Computed values

We ran PBE0-D3(BJ)//ωB97X-D3(BJ) on the gas-phase dissociative electron attachment e⁻ + BMe2(OAc) → BMe2 + OAc⁻ (remark: not checked against measurements) and found that its thermochemical threshold at 0 K is 2.46 eV. When the gas-phase dissociative ionization e⁻ + ZrCl(OMe)2 → Zr(OMe)2⁺ + Cl + 2 e⁻ is calculated with ωB97M-V//ωB97X-D3(BJ) (remark: not checked against measurements), the thermochemical threshold at 0 K is 11.22 eV. We ran CCSD(T)//ωB97X-D3(BJ) on the appearance of Cl⁺ from gaseous ScHCl2 under electron impact (co-products: ScHCl + 2 e⁻) (remark: not checked against measurements) and found that its thermochemical threshold at 0 K is 18.25 eV. When the gas-phase reaction e + Cr(CO)6 → CO⁺ + Cr(CO)5 + 2e is calculated with ωB97M-V//ωB97X-D3(BJ), the thermochemical threshold at 0 K is 15.85 eV. When free-electron attachment to vapor-phase C2F5Br releasing one fluorine atom and leaving CF2BrCF2⁻ as a loosely bound adduct of its fragments (parent molecule: bromopentafluoroethane) is calculated with ωB97M-V//ωB97X-D3(BJ) (remark: not checked against measurements), the thermochemical threshold at 0 K is 2.46 eV. When the gas-phase ion-pair process e⁻ + SiCl3(NH2) → SiCl3⁺ + NH2⁻ + e⁻ is calculated with ωB97M-V//ωB97X-D3(BJ) (remark: not checked against measurements), the thermochemical threshold at 0 K is 11.82 eV. We ran r²SCAN-D4//ωB97X-D3(BJ) on gas-phase negative ion formation via e⁻ + HNiPr2 → (CH3)2CHNHCH(CH2)CH3⁻ + H (parent molecule: diisopropylamine) (remark: not checked against measurements) and found that its thermochemical threshold at 0 K is 3.88 eV. We ran B2GP-PLYP-D3(BJ)//ωB97X-D3(BJ) on the gas-phase ion-pair formation e⁻ + CoHCl2 → CoCl2⁺ + H⁻ + e⁻ (remark: not checked against measurements; spin-contaminated) and found that its thermochemical threshold at 0 K is 10.95 eV. When electron-impact ion-pair formation from gas-phase CF3OCH3 producing CF3O⁻ and CH3⁺ (parent molecule: methyl trifluoromethyl ether) is calculated with B2GP-PLYP-D3(BJ)//ωB97X-D3(BJ) (remark: not checked against measurements), the thermochemical threshold at 0 K is 9.32 eV. When the gas-phase ion-pair formation e⁻ + TiCp(NH2)3 → Ti(NH2)3⁺ + Cp⁻ + e⁻ is calculated with PBE0-D3(BJ)//ωB97X-D3(BJ) (remark: not checked against measurements), the thermochemical threshold at 0 K is 7.84 eV. We ran PBE0-D3(BJ)//ωB97X-D3(BJ) on the gas-phase ion-pair dissociation e⁻ + WCl2Br3 → WClBr3⁺ + Cl⁻ + e⁻ (remark: not checked against measurements) and found that its thermochemical threshold at 0 K is 7.05 eV. We ran B2GP-PLYP-D3(BJ)//ωB97X-D3(BJ) on the gas-phase dissociative electron attachment e⁻ + SiMeBr2 → SiBr2 + CH3⁻ (remark: not checked against measurements) and found that its thermochemical threshold at 0 K is 2.09 eV. We ran B2GP-PLYP-D3(BJ)//ωB97X-D3(BJ) on the HOSO3⁺ + H + 2e⁻ channel in electron ionization of gaseous H2SO4 (parent molecule: sulfuric acid) (remark: not checked against measurements) and found that its thermochemical threshold at 0 K is 16.42 eV. When electron-induced heterolytic cleavage of gas-phase BaF into the Ba cation and the F anion is calculated with CCSD(T)//ωB97X-D3(BJ) (remark: not checked against measurements), the thermochemical threshold at 0 K is 7.72 eV. When the gas-phase ion-pair dissociation e⁻ + AsOF3 → AsF3⁺ + O⁻ + e⁻ is calculated with B2GP-PLYP-D3(BJ)//ωB97X-D3(BJ) (remark: not checked against measurements), the thermochemical threshold at 0 K is 13.66 eV. When the appearance of O⁺ from gaseous SbO(OH) under electron impact (co-products: Sb(OH) + 2 e⁻) is calculated with ωB97M-V//ωB97X-D3(BJ) (remark: not checked against measurements), the thermochemical threshold at 0 K is 18.49 eV. We ran ωB97M-V//ωB97X-D3(BJ) on the gas-phase ion-pair formation e⁻ + Ta(iPr)Cl4 → TaCl4⁻ + iPr⁺ + e⁻ (remark: not checked against measurements; a ground state's spin is unsure) and found that its thermochemical threshold at 0 K is 7.33 eV. When the gas-phase dissociative electron attachment e⁻ + SF4 → SF3⁻ + F is calculated with PBE0-D3(BJ)//ωB97X-D3(BJ) (remark: not checked against measurements), the thermochemical threshold at 0 K is 1.11 eV. When the loss of H⁻ from CHBr2 on gas-phase electron attachment to leave neutral CBr2 is calculated with r²SCAN-D4//ωB97X-D3(BJ) (remark: not checked against measurements), the thermochemical threshold at 0 K is 3.11 eV. When the gas-phase dissociative electron attachment e⁻ + GeH2Me → GeHMe + H⁻ is calculated with ωB97M-V//ωB97X-D3(BJ) (remark: not checked against measurements), the thermochemical threshold at 0 K is 1.54 eV. When the gas-phase electron-impact dissociative ionization RuI + e⁻ → I⁺ + Ru + 2e⁻ is calculated with B2GP-PLYP-D3(BJ)//ωB97X-D3(BJ) (remark: not checked against measurements; includes a large, rough spin-orbit shift; an atom's spin-orbit lowering may be too small), the thermochemical threshold at 0 K is 12.88 eV. When the TiI⁺ + Cl + 2e⁻ channel in electron ionization of gaseous TiClI is calculated with r²SCAN-D4//ωB97X-D3(BJ) (remark: not checked against measurements), the thermochemical threshold at 0 K is 11.87 eV. We ran r²SCAN-D4//ωB97X-D3(BJ) on the TaCl4⁻ + OAc channel of dissociative attachment to TaCl4(OAc) in the gas phase (remark: not checked against measurements; a ground state's spin is unsure) and found that its thermochemical threshold at 0 K is 2.43 eV. We ran r²SCAN-D4//ωB97X-D3(BJ) on the gas-phase dissociative ionization e⁻ + EtCOMe → CH3C(O)CH2 + CH3⁺ + 2 e⁻ (parent molecule: 2-butanone) and found that its thermochemical threshold at 0 K is 13.35 eV. We ran r²SCAN-D4//ωB97X-D3(BJ) on the gas-phase dissociative ionization e⁻ + MoMe(CO)2 → Mo(CO)2⁺ + CH3 + 2 e⁻ (remark: not checked against measurements) and found that its thermochemical threshold at 0 K is 9.79 eV. When the gas-phase dissociative ionization e⁻ + SiF2(NH2)2 → SiF2(NH2) + NH2⁺ + 2 e⁻ is calculated with CCSD(T)//ωB97X-D3(BJ) (remark: not checked against measurements), the thermochemical threshold at 0 K is 16.19 eV. We ran CCSD(T)//ωB97X-D3(BJ) on the gas-phase ion-pair formation e⁻ + SiCl2(C2H4) → SiCl2⁻ + C2H4⁺ + e⁻ (remark: not checked against measurements) and found that its thermochemical threshold at 0 K is 10.23 eV. When the gas-phase dissociative electron attachment e⁻ + Mo(NtBu)2(NMe2)2 → Mo(NtBu)2(NMe2) + NMe2⁻ is calculated with B2GP-PLYP-D3(BJ)//ωB97X-D3(BJ) (remark: not checked against measurements), the thermochemical threshold at 0 K is 2.99 eV. We ran PBE0-D3(BJ)//ωB97X-D3(BJ) on the gas-phase dissociative electron attachment e⁻ + Cu(NMe2) → Cu⁻ + NMe2 (remark: not checked against measurements) and found that its thermochemical threshold at 0 K is 0.61 eV. We ran CCSD(T)//ωB97X-D3(BJ) on the gas-phase reaction e + SbH2(SiH3) → SiH3⁺ + SbH2 + 2e (remark: not checked against measurements) and found that its thermochemical threshold at 0 K is 10.50 eV. When the gas-phase dissociative ionization e⁻ + AlCl2(Me-amd) → AlCl2 + Me-amd⁺ (rearranged) + 2 e⁻ (Me-amd: N,N'-dimethylacetamidinato) is calculated with r²SCAN-D4//ωB97X-D3(BJ) (remark: not checked against measurements), the thermochemical threshold at 0 K is 13.31 eV. When the gas-phase DEA reaction e⁻ + FeI → Fe + I⁻ is calculated with ωB97M-V//ωB97X-D3(BJ) (remark: not checked against measurements; a ground state's spin is unsure), the thermochemical threshold at 0 K is -0.99 eV.